Calculated properties

Crystal & Symmetry & System & Theory & Remark & Result & experiment \\
\hline
Al1 Cu2 Ti1 & P4/mmm & - & WC & - & total magnetic moment per atom 0.2 μB/atom & - \\
ordered chalcopyrite zinc tin phosphide & - & - & GLLB-SC & - & orientationally averaged effective hole mass (harmonic average) 0.190 mₑ & - \\
Ag1 Ni2 Pb1 & I4/mmm & - & EAM (force field) & - & V/N 17 A^3/atom & - \\
Fe2 Ni5 Pd5 & Pmmm & 1 + 1 superlattice & PET-OMat-S (machine-learned potential) & - & V/N 13 A^3/atom & - \\
δ-hafnium mononitride & - & - & RPA@r2SCAN & - & ΔEf -1.8 eV atom⁻¹ & formation enthalpy = -369.3 kJ/mol (298 K) \\
Fe2 Mo1 Pt4 W1 & P4/mmm & 1 + 1 superlattice & HSE06 & doubtful: it includes the strain energy of another functional's geometry & ΔEf -0.4 eV atom⁻¹ & - \\
As1 Ge2 P1 & Amm2 & 1 + 1 superlattice & SOGGA & - & mean density of states in a window of roughly ±0.4 eV centred on EF 0.254 states/eV per atom & - \\
WCrNi & Imma & - & PBEsol & - & ΔEf 0.0 eV atom⁻¹ & - \\